TiN(111), with a full layer of O in the places of the next N, and H on one O in three, TiCl4 adsorbed, 0.93 nm² cell by optB88-vdW//r²SCAN+rVV10 (remark: not checked against measurements) → adsorption energy of the intact molecule, negative when bound -0.91 eV